{"compound": "trigonal magnesium aluminum selenide MgAl2Se4", "space_group": "P-3m1", "method": "r2SCAN", "shear modulus G [GPa]": 16, "Young's modulus (Y) [GPa]": 41}
{"compound": "orthorhombic calcium cobalt aluminum silicide CaCo2AlSi2", "space_group": "Pmm2", "method": "r2SCAN", "shear modulus G [GPa]": 73, "Young's modulus (Y) [GPa]": 181}
{"compound": "tetragonal Mn2GaPo", "space_group": "I4/mmm", "method": "r2SCAN", "shear modulus G [GPa]": 17, "Young's modulus (Y) [GPa]": 42}
{"compound": "triclinic Zr4Sb2O13", "space_group": "P1", "method": "r2SCAN", "shear modulus G [GPa]": 71, "Young's modulus (Y) [GPa]": 184}